Task: estimate the GGA-PBEsol result for a neutral lead antisite on the tellurium site (Pb_Te) (site 2 of 2) in Pb4SeTe3 (Cmmm, orthorhombic) (32-atom simulation cell, with respect to the elemental phases) (remark: doubtful).
Answer: formation enthalpy 2.16 eV

Q: What does optB88-vdW give for substitutional boron on the nitrogen site (B_N) in AgNCO (P21/m, monoclinic) (substitution level 1/12) (remark: doubtful: it includes the strain energy of another functional's geometry)?
A: The substitution energy E_sub is 2.33 eV.

Q: What does HSE give for an isolated sheet of CoI3 (R-3, rhombohedral) (3-layer slab)?
A: The electron affinity is 4.29 eV.

Q: What does GGA-PBEsol give for HgZnSe2(100) (Pna21, orthorhombic) (3.6 Å thin film)?
A: The valence band maximum below the vacuum level is 5.52 eV.

Q: What does GGA-PBEsol give for substitutional nickel on the cobalt site (Ni_Co) in Mo3Co (Pm-3n, cubic) (substitution level 1/8)?
A: The substitution energy E_sub is -0.10 eV.

Task: estimate the r²SCAN result for a neutral Rh vacancy (site 1 of 3) in CaY2Rh9 (C2/m) (36-atom cell).
Answer: DOS near EF (about ±0.4 eV) 0.947 states/eV per atom

Q: What does PET-MAD-S 1.6 (machine-learned potential) give for the (010) surface plane of tungsten diarsenide (WAs2) (C2/m, monoclinic) (9.9 Å thin film)?
A: The surface energy per unit area is 1.54 J m⁻².

Q: What does DFT-LDA give for Zn4InPbSi2As8 (Amm2)?
A: The DOS near EF (about ±0.4 eV) is 0.309 states/eV per atom.

Task: estimate the SevenNet-0 (machine-learned potential) result for BaMgPtGe2(100) (I-4m2, tetragonal) (4.4 Å thin film).
Answer: surface energy per unit area 0.44 J m⁻²

Q: What does GGA-PBEsol give for FePd3Cu (Cmcm, orthorhombic)?
A: The lowest optical phonon frequency at Γ (imaginary shown as negative) is 98.99 1/cm.

Q: What does GGA-PBEsol give for V6SiC3 (P21/m, monoclinic)?
A: The DOS near EF (about ±0.4 eV) is 0.628 states/eV per atom.

Q: What does r²SCAN give for a (010) slab of TaW3 (thickness ≈ 9 Å, indexed as {110} in the underlying cubic cell, Ti substituted for the outermost Ta)?
A: The work function is 4.74 eV.

Task: estimate the rSCAN result for substitutional antimony on the silicon site (Sb_Si) in silicon dioxide (SiO2) (P6322, hexagonal) (substitution level 1/12) (remark: doubtful: it includes the strain energy of another functional's geometry).
Answer: substitution energy E_sub 6.89 eV

Q: What does TASK give for substitutional chromium on the cadmium site (Cr_Cd) in wurtzite cadmium(II) selenide (substitution level 1/18)?
A: The cell spin magnetic moment is 4 μB and the largest atomic spin magnetic moment is 3.612 μB.

Task: estimate the PBE0 result for substitutional bismuth on the tellurium site (Bi_Te) (site 1 of 2) in CsLaTe2 (R3m, rhombohedral) (substitution level 1/14).
Answer: cell spin magnetic moment 1 μB and largest atomic spin magnetic moment 0.491 μB

Q: What does HSE give for the (100) surface of MgNiP (P4/nmm) (7.5 Å film) (remark: doubtful: it includes the strain energy of another functional's geometry)?
A: The surface energy per unit area is 1.12 J m⁻².

Task: estimate the vdW-DF3-opt1 result for ZrNi4Cu (F-43m).
Answer: DOS near EF (about ±0.4 eV) 0.695 states/eV per atom

Q: What does r²SCAN give for BaPdCuGa2(110) (P4/nmm, tetragonal) (8.7 Å thin film)?
A: The DOS near EF (about ±0.2 eV) is 0.551 states/eV per atom.

Q: What does DFT-LDA give for YTaNbGe2 (F222)?
A: The DOS near EF (about ±0.4 eV) is 0.331 states/eV per atom.

Q: What does MS2 give for the (11-20) surface of PbSnPo2 (R-3m) (9.2 Å film)?
A: The electron affinity is 4.07 eV.

Task: estimate the r²SCAN+rVV10 result for a neutral V-on-Al antisite in VMoMnFeAl (R3m) (35-atom cell, from the pure elements).
Answer: formation enthalpy 1.02 eV

Task: estimate the PET-OMat-S (machine-learned potential) result for a neutral Si interstitial in HfCoSi (P4/nmm) (24-atom cell, from the pure elements).
Answer: formation enthalpy 3.14 eV

Task: estimate the HSE result for W2RuSe4(001) (P-1, triclinic) (13.4 Å thin film).
Answer: calculated minimum vertical band gap 1.070 eV

Task: estimate the GGA-PBEsol result for Ag3Zn3In(0001) (P63/m, hexagonal) (4.6 Å thin film).
Answer: surface energy per unit area 0.82 J m⁻²

Q: What does r²SCAN+D3(BJ) give for Ti substituting for In in InGaAlSb3 (P2) (1 in 4)?
A: The cell spin magnetic moment is 1 μB and the largest atomic spin magnetic moment is 0.944 μB.

Task: estimate the GGA-PBEsol result for Cs2PdH2 (Pnnm, orthorhombic).
Answer: polycrystalline transverse sound velocity 0.924 km/s and Debye temperature derived from elastic moduli 98.85 K

Task: estimate the r²SCAN result for IrPtNi2Al4(100) (I4mm, tetragonal) (8.1 Å thin film).
Answer: average nearest-neighbor distance 2.494 Å, z_max − z_min of the slab's atomic positions 6.345 Å and minimum interatomic distance 2.384 Å

Task: estimate the HSE03+SOC result for BaIrIn2(001) (Cmcm, orthorhombic) (12.1 Å thin film).
Answer: work function 3.47 eV

Task: estimate the r²SCAN result for Fe13Ge3 (Pm-3m, cubic).
Answer: a 5.766 Å
Measurements on it find a = 5.763 Å.

Q: What does HISS give for plutonium(III) oxysulfide (Pu2O2S) (P-3m1, trigonal)?
A: The net magnetic moment μ is 2.00 Bohr magnetons per atom.

Task: estimate the DFT-LDA result for substitutional magnesium on the ruthenium site (Mg_Ru) in B2 TiRu (Pm-3m, cubic) (substitution level 1/16).
Answer: DOS near EF (about ±0.4 eV) 0.382 states/eV per atom

Task: estimate the optPBE-vdW result for Ir4Rh5Ni(110) (P4/mmm, tetragonal) (7.6 Å thin film).
Answer: calculated band-gap energy 0.00 eV